Computed values

When a surface Hf atom (bonded to 6 O; 0.8 Å below the adsorbate-free surface's top heavy atom) beside intact adsorbed SiMe2(NMe2)2 on clean m-HfO2(001) (adsorbate coverage of 0.95 per nm²) is calculated with r²SCAN+rVV10 (remark: the surface is metastable, as it has a lower form; a bond of the surface opens), the shortest Hf–O bond length is 2.03 Å and the distance from Hf to its farthest bonded O neighbor is 2.28 Å.